B2 IrAl(110) surface (4.2 Å film) was studied in DFT (PBEsol), where its N(E) within ~0.2 eV of EF equals 0.754 states/eV per atom.